Computed values

1. aminated m-HfO2(001) (3.8 bridging NH2, 3.8 bridging OH per nm²) with adsorbed H2O, undissociated, 0.95 molecules/nm²: RPBE-D3//r2SCAN+rVV10 (remark: not checked against measurements; the surface is metastable, as it has a lower form; at best metastable, as a reacted form is lower in r2SCAN+rVV10) adsorption energy (negative if bound) -0.60 eV
2. a-In–Ga–Zn–O with cation ratio In:Ga:Zn = 3:1:2, In atom (bonded to 6 O at 2.12 to 2.38 Å), sample 2, generated by quenching, no defect introduced: r2SCAN meta-GGA (remark: such values missed their lab check, which had only other elements; a learned potential made the glass) quadrupole coupling C_Q of ¹¹⁵In 205 MHz, field-gradient asymmetry η 0.47
3. IGZO (P2/m, no. 10), osmium substituting for gallium (OsGa), Ga and Zn ordered in rows, charge +3, spin 1, about Cs symmetry, nucleus: Os with 5 O at 1.76 to 2.06 Å, part of the defect and with the most spin: HSE06 hybrid DFT (remark: transition-metal guests' couplings missed their lab check; the orbital term is left out, and may be large; the isotropic part lacks core polarization; in a test radical the isotropic part was over 25% off the all-electron value) axial ¹⁸⁹Os hyperfine coupling b (A∥ = a + 2b) 37.4 MHz
4. [Cu(CH2N5)(OH)(H2O)3]⁰(aq), square pyramidal, doublet, ligand bound by 1 ring N; ligand, in any protonation state: 5-aminotetrazolate: B3LYP-D4/C-PCM with no outer waters O-H bond length of the most positive H 0.971 Å, zero-point energy 366.6 kJ/mol, coordination number of Cu 5
5. In-Zn-O in the amorphous phase (In:Zn at. ratio 1:2), Zn atom (neighbours O at 1.89, 1.93 and 2.03 Å; H at 1.66 Å; nearest metal Zn at 2.90 Å; 1.66 Å from the defect) at interstitial H (charge 0; as H on metal; nearest metals Zn at 1.7 Å, Zn at 1.8 Å, Zn at 2.5 Å, Zn at 3.1 Å and In at 3.3 Å): HSE06 on r2SCAN geometries (remark: a learned potential made the glass; the structure isn't a minimum in HSE06; this form is never the stable one in HSE06) net s spin on the atom (in its PAW sphere) -0.001 electrons, net p spin on the atom (in its PAW sphere) 0.028 electrons, net d spin on the atom (in its PAW sphere) 0.036 electrons
6. titanium disilicide (Cmcm, no. 63), cobalt substituting for silicon (CoSi), Si site, Wyckoff 4c, nearest neighbor Si, d_NN = 2.38 Å: DFT (PBEsol) local magnetic moment of the Co defect atom along the cell's 0.86 μB
7. fcc Cu(111) / 4 atomic planes of W2N (fcc metal with ordered N in half of its octahedral holes)(001) / fcc Cu(111) junction, bottom-to-top order, 10:3:10 commensurate interface supercell (surface cells per layer), max. strain 1.4%, layer-to-layer twist of close-packed rows 14°, then 14°, top electrode twinned with respect to the bottom one: RPBE (remark: the same calculation in r2SCAN missed its lab check; an idealized interface) work of adhesion (between the W2N and the upper Cu) 2.08 J/m²
8. cyclo[CCHCH(O)CHCHCH](ads) on Mo(110): rev-vdW-DF2 (remark: some starts fell apart, so it may be short-lived) net Bader charge on the adsorbate -1.91 e, work function change on adsorption (one adsorbate per 1.12 nm²) -0.55 eV, highest harmonic wavenumber of the adsorbate 3048 cm-1
9. bare alpha-Al2O3 (0001), O atom (bonded to C, and to Al of the surface; one of 2 alike) of intact adsorbed CoCp(CO)2, adsorbed at an areal density of 0.73/nm²: r2SCAN ΔSCF on r2SCAN+rVV10 geometries (remark: not checked against measurements) initial-state part of the O 1s shift (relative to O bonded to C in gaseous CoCp(CO)2) 1.71 eV
10. atomic O adsorbed on Ru(0001) precovered with 1.9 acac per nm², 1.59 nm² cell, acac: acetylacetonate: RPBE//rev-vdW-DF2 (remark: the same calculation in rev-vdW-DF2 missed its lab check on clean surfaces) formation energy (against H2O(g) and H2(g)) 0.10 eV
11. TiN(111) covered by a complete O layer continuing the N sublattice, with H on one third of the O atoms, reaction OH* + BuSH → SBu* + H2O (BuSH = butanethiol), lateral cell area: 0.93 nm²: r2SCAN+rVV10 (remark: not checked against measurements; the gaseous product is hardly bound there) reaction energy (from the separated reactants to the adsorbed products) 0.23 eV
12. amorphous SiO2 surface bearing 4.1 OH groups per nm², reaction O-H* + Ru(EtCp)(dmpd) → O-Ru(EtCp)* + Hdmpd (Ru(EtCp)(dmpd) = (2,4-dimethylpentadienyl)(ethylcyclopentadienyl)ruthenium) at a full inhibitor layer of bis(dimethylamino)dimethylsilane (bound by SiMe2(NMe2)2 + H* → SiC4H12N* + C2H7N; 2.1 per nm²), less one molecule per cell,, lateral cell area: 1.45 nm²: optB88-vdW//r2SCAN+rVV10 (remark: not checked against measurements; one patch of a glass that a learned potential made; the reference layer relaxed to a lower form; the slab has a lower form) reaction energy (from the separated reactants to the adsorbed products) -0.40 eV, reaction energy (from the separated reactants to the separated products) 0.88 eV
13. bcc Mo(110) / one sheet of graphene / fcc Cu(111) junction, bottom-up order, 7:9:9 commensurate surface cells, strain magnitude ≤ 2.4%, twist of 6° then 0° between successive close-packed rows, sheet zigzag rows taken as its close-packed rows: rev-vdW-DF2 (remark: the same calculation in r2SCAN missed its lab check; an idealized interface) work of adhesion (between the lower Mo and the graphene) 1.39 J/m², work of adhesion (between the graphene and the upper Cu) 0.51 J/m²
14. a Si dangling bond (backed by two Ge and one Si) with added H near the interface of HfO2/SiO2 on Si0.75Ge0.25(001) strained to Si, 0.6 Å into the Si0.75Ge0.25 from interface 4, the lower (001) face of Si0.75Ge0.25 against SiO2: r2SCAN meta-GGA (remark: one site in one model; a lower structure may be missing; the same calculation in HSE06 missed its lab check) binding energy (positive if bound) relative to interstitial H 6.6 Å into the Si0.75Ge0.25 (Fermi level at the VBM of Si0.75Ge0.25) 2.25 eV, binding energy (positive if bound) relative to interstitial H 6.6 Å into the Si0.75Ge0.25 (Fermi level at mid-gap of Si0.75Ge0.25) 2.53 eV, binding energy (positive if bound) relative to interstitial H 6.6 Å into the Si0.75Ge0.25 (Fermi level at the CBM of Si0.75Ge0.25) 1.98 eV
15. a-In–Ga–Zn–O with cation ratio In:Ga:Zn = 2:2:1, O atom (bonded to 3 In and 1 Zn; 3.91 Å from the defect) at interstitial H (charge +1; as a hydroxyl; nearest metals Ga at 2.5 Å, Ga at 2.5 Å, In at 2.6 Å, Ga at 2.7 Å and In at 3.1 Å): r2SCAN meta-GGA (remark: such values missed their lab check; a learned potential made the glass) quadrupole coupling C_Q of ¹⁷O -2.73 MHz, field-gradient asymmetry η 0.49
16. B in place of one Al atom in the top plane of the Al-terminated Al3Ti(110) surface: RPBE on rescaled rev-vdW-DF2 geometries (remark: the same calculation in rev-vdW-DF2 missed its lab check on pure metals) substitution energy (B taken from gaseous BH3 minus 3/2 H2, Al returned to solid Al) 0.59 eV, segregation energy (from the like site 5.4 Å deep, negative if this site is favored) -0.63 eV
17. Sc-doped wurtzite GaN with Sc on 8.33% of cation sites, (0001) thin film, +1% epitaxial strain, one Ga44Sc4N48 SQS supercell, lowest unconstrained path found for ferroelectric switching of 48 f.u.: r2SCAN+rVV10 (remark: not checked against measurements) switching barrier 107.4 meV per formula unit
18. the gas-phase oxidative addition Ru(C2H5)Cp(CO) + H2O → RuH(C2H5)Cp(OH)(CO): ωB97X-D3(BJ) activation entropy at 298 K and 1 bar (from separated reactants, singlet path) -148.7 J/(mol K), zero-point contribution to the activation enthalpy (from separated reactants, singlet path) 1.7 kJ/mol
19. Ga-Zn-O in the amorphous phase (Ga:Zn at. ratio 1:1), Ga atom (bonded to 4 O; 3.09 Å from the defect) at an O vacancy holding one H (charge -1; as H on metal; the missing O was bonded to 2 Ga and 2 Zn; nearest metals Ga at 1.3 Å, Zn at 1.8 Å, Zn at 2.1 Å, Zn at 3.2 Å and Zn at 3.4 Å): r2SCAN meta-GGA (remark: such values missed their lab check; a learned potential made the glass; metals trap two of the electrons, and in HSE06 such forms are almost never as stable as charge +1) quadrupole coupling C_Q of ⁷¹Ga -13.8 MHz, field-gradient asymmetry η 0.41
20. Al3Pt2 (P-3m1, no. 164), antisite platinum on the aluminum sublattice (PtAl), 2-fold Wyckoff position with site symmetry 3m.: RPBE + dilute-defect thermodynamics with r2SCAN vibrations (remark: not checked against measurements) log10 of the equilibrium concentration per lattice site at 400 °C (stoichiometric crystal) -16.7, log10 of the equilibrium concentration per lattice site at 400 °C (0.2 at.% excess Al) -25.8, log10 of the equilibrium concentration per lattice site at 400 °C (0.2 at.% excess Pt) -4.5
21. 3C-silicon carbide (F-43m, no. 216), iodine substituting for carbon (IC): DD-RSH-CAM distance from the I atom to its nearest neighbour, Si (charge +2) 2.42 Å, displacement of the I atom from the lattice site (charge +2) 0.03 Å, distance from the I atom to its nearest neighbour, Si (charge +1) 2.44 Å, displacement of the I atom from the lattice site (charge +1) 0.03 Å
22. amorphous La2O3 on amorphous HfO2, O atom (bonded to 4 La at 2.32 to 2.63 Å; 5.8 Å into the amorphous La2O3 from the interface) in a stack: PBEsol ΔSCF on HSE06 geometries (remark: atoms' shifts narrowly missed their lab check; one small model of the interface) core-level O 1s binding-energy shift (relative to the mean line inside the amorphous La2O3) 0.07 eV, initial-state part of the O 1s shift (relative to the mean line inside the amorphous La2O3) 0.05 eV, final-state (screening) part of the O 1s shift (relative to the mean line inside the amorphous La2O3) 0.02 eV
23. an extra Co atom in organosilicate glass (SiCOH) with one methyl group to each Si, charge 0, mean over cells' lowest sites: r2SCAN+rVV10 on r2SCAN geometries (remark: not checked against measurements; the glass is a bond-switching model) solution energy (against bulk Co) 3.40 eV, solution energy (against a free Co atom) -1.49 eV
24. SiHCl3 adsorbed on the clean β-Ga2O3(010) surface, undissociated, 0.73 molecules/nm²: ωB97M-V//r2SCAN+rVV10 (remark: not checked against measurements; the surface is metastable, as it has a lower form; at best metastable, as a reacted form is lower in r2SCAN+rVV10) adsorption energy (negative if bound) -2.03 eV